La3In3SnTe7 in No. 146; r²SCAN; r2SCAN-calculated ε_inf: 12.39
ordered InTe0.5Se0.5 in No. 166; r²SCAN; volume: 27.7 Å³ per atom